Calculated properties

bare c(4×4)β-reconstructed GaAs(001) surface, neutral Se atom on As's site, 1.28 nm² surface cell; r2SCAN+rVV10 (remark: this method missed its lab check; may include the trapping of the dopant's carrier); 8th-to-top-layer segregation energy (negative if favourable): -0.08 eV; segregation energy from the eighth atomic layer to the fourth atomic layer (negative if favourable): -0.51 eV; segregation energy from layer 8 to layer 6, negative if favorable: -0.15 eV